According to PBEsol, Cr$_{2}$FeSrO$_{8}$ [P$\bar{3}$m1, no. 164] has a DOS within ~0.4 eV of E$_{F}$ of 0.265 states/eV per atom, a spin polarisation near the Fermi level of -97.43 % and a maximum local spin moment of 3.418 Bohr magnetons.
At the PBEsol level, a Mn dopant on a Co site in Co$_{4}$IrNb [F$\bar{4}$3m, no. 216] (substituted fraction x = 1/16) shows a DOS within ~0.4 eV of E$_{F}$ of 1.316 states/eV per atom, a spin polarisation near the Fermi level of -39.25 %, a net spin magnetic moment per cell of 20.63 Bohr magnetons and a maximum local spin moment of 1.943 Bohr magnetons.
According to vdW-DF, Y5Ir2Ga [Fmmm] has a DOS within ~0.4 eV of E$_{F}$ of 0.953 states/eV per atom.
At the SOGGA level, Ag$_{7}$Pd$_{2}$ [P$\bar{6}$2m, no. 189] shows a DOS within ~0.4 eV of E$_{F}$ of 0.325 states/eV per atom.
At the HSE06 level, O substituting for C (next to 4 Hf and 2 Nb) in Hf3NbC4 [Cmmm] (1 in 16) shows a DOS within ~0.4 eV of E$_{F}$ of 0.193 states/eV per atom.
At the r2SCAN+SOC level, Re substituting for Ru in B2 RuAl [Pm-3m] (1 in 16) shows a DOS within ~0.4 eV of E$_{F}$ of 0.687 states/eV per atom.
At the HSE06 level, a Cd dopant on an Al site in AlAg$_{4}$Mg$_{3}$ [R$\bar{3}$m, no. 166] (substituted fraction x = 1/4) shows a DOS within ~0.4 eV of E$_{F}$ of 0.238 states/eV per atom.
At the MGGAC level, neutral P on the vanadium site (14-fold site) in V$_{5}$B$_{2}$P [I4/mcm, no. 140] (32-atom host supercell) shows a DOS within ~0.4 eV of E$_{F}$ of 0.437 states/eV per atom.
At the PBEsol level, an I dopant on a Te site (4-fold site) in Sc$_{3}$Te$_{4}$ [P$\bar{1}$, no. 2] (substituted fraction x = 1/20) shows a DOS within ~0.4 eV of E$_{F}$ of 0.477 states/eV per atom.
According to PBEsol, LaAu9Bi2 [C2/m] has a DOS within ~0.4 eV of E$_{F}$ of 0.426 states/eV per atom.
At the OFR2 level, an Ag dopant on a Pt site (next to 8 Al, 1 Cu, 4 Ni and 1 Pt) in Al$_{6}$CuNi$_{3}$Pt$_{2}$ [Cm, no. 8] (substituted fraction x = 1/6) shows a DOS within ~0.4 eV of E$_{F}$ of 0.299 states/eV per atom.
At the optB86b-vdW level, a Co dopant on a Ta site in AlTa$_{2}$C MAX phase [P6$_{3}$/mmc, no. 194] (substituted fraction x = 1/16) shows a DOS within ~0.4 eV of E$_{F}$ of 0.393 states/eV per atom.
According to MVS, neutral Mo on the Cr site in Cr$_{4}$MoNb [F$\bar{4}$3m, no. 216] (24-atom host supercell) has a DOS within ~0.4 eV of E$_{F}$ of 1.240 states/eV per atom.
According to r2SCAN, NiTi$_{3}$ [Pm$\bar{3}$n, no. 223] has a DOS within ~0.4 eV of E$_{F}$ of 1.226 states/eV per atom.
According to r2SCAN, Cd substituting for In (5-fold site) in BaIrPdIn2 [Cmme] (1 in 12) has a DOS within ~0.4 eV of E$_{F}$ of 0.506 states/eV per atom.
According to PBEsol, neutral Hf on the Ti site in TiZr$_{2}$HfN$_{4}$ [P3m1, no. 156] (32-atom host supercell) has a DOS within ~0.4 eV of E$_{F}$ of 0.278 states/eV per atom.
At the r2SCAN level, O substituting for N in Ba2RhBiN [P4/mmm] (1 in 6) shows a DOS within ~0.4 eV of E$_{F}$ of 0.396 states/eV per atom.
According to HSEsol, a neutral Mg vacancy (site 1 of 3) in Mg9LaY2 [C2/m] (36-atom cell) has a DOS within ~0.4 eV of E$_{F}$ of 0.735 states/eV per atom.
According to optB86b-vdW, a Cd dopant on a Pb site (6-fold site) in shandite-type Pb$_{2}$Rh$_{3}$S$_{2}$ (substituted fraction x = 1/8) has a DOS within ~0.4 eV of E$_{F}$ of 0.421 states/eV per atom.
According to r2SCAN+D3(BJ)-ATM+SOC, a neutral Cu vacancy (site 2 of 7) in Cu14ZnGe [Amm2] (48-atom cell) has a DOS within ~0.4 eV of E$_{F}$ of 0.301 states/eV per atom.
According to rVV10, neutral Mo on the Ti site in MoTiSe$_{4}$ [Cm, no. 8] (36-atom host supercell) has a DOS within ~0.4 eV of E$_{F}$ of 0.583 states/eV per atom.
At the HSE06 level, Cu substituting for Ag in YAgAl4Ge2 [R-3m] (1 in 4) shows a DOS within ~0.4 eV of E$_{F}$ of 0.182 states/eV per atom.
At the PBEsol level, a neutral In monovacancy (11-fold site) in In$_{6}$Pt$_{4}$Ba [P$\bar{6}$m2, no. 187] (33-atom host supercell) shows a DOS within ~0.4 eV of E$_{F}$ of 0.388 states/eV per atom.
According to HSE06, VZrSe$_{4}$ [P2$_{1}$, no. 4] has a DOS within ~0.4 eV of E$_{F}$ of 0.146 states/eV per atom, a spin polarisation near the Fermi level of 62.02 % and a maximum local spin moment of 1.681 Bohr magnetons.